Cd3ZnSe3Te in No. 6, -0.8% biaxial strain in the (010) plane by GGA-PBEsol → energy relative to the unstrained cell 0.843 meV/atom, mean in-plane stress, positive in tension -0.598 GPa
Sc4Au3In in No. 166, at 3 GPa by GGA-PBEsol → volume 19.0 Å³ per atom
Ti2MoZr6N3 in C2/m by r²SCAN → volume 16.9 Å³ per atom
Zn9Al2Ga in No. 2 by vdW-DF3-opt1 (remark: doubtful: it includes the strain energy of another functional's geometry) → formation energy 0.03 eV per atom